{"compound": "AuSnSb", "space_group": "R3", "method": "MACE-MPA-0 (machine-learned potential)", "elastic modulus C44 [GPa]": 19.13, "Poisson's ratio (Voigt–Reuss–Hill average)": 0.389, "longitudinal sound speed in the polycrystalline material [km/s]": 2.677, "polycrystalline transverse sound velocity [km/s]": 1.139, "elastic-constant Debye temperature TD [K]": 129.0}